{"formula": "WNiRhPt3", "sg": "Cmcm", "xc": "r2SCAN", "⟨q_Bader⟩(W) [e]": 1.12, "⟨q_Bader⟩(Ni) [e]": 0.40, "⟨q_Bader⟩(Rh) [e]": -0.26, "⟨q_Bader⟩(Pt) [e]": -0.42}
{"formula": "BaSrMg2", "sg": "Fm-3m", "xc": "r2SCAN", "⟨q_Bader⟩(Ba) [e]": 0.88, "⟨q_Bader⟩(Sr) [e]": 1.14, "⟨q_Bader⟩(Mg) [e]": -1.01}